Computed values

| Compound | Space group | Case | Method | Remark | Hole eff. mass (directional harmonic avg.) [m_0] |
|---|---|---|---|---|---|
| AlScLu2O6 | C2/m | uniaxially strained by +1.5% along [010] | r2SCAN+D3(BJ)-ATM | - | 1.355 |
| SnHf2GeO8 | I-4m2 | - | DFT-PBEsol | doubtful | 1.600 |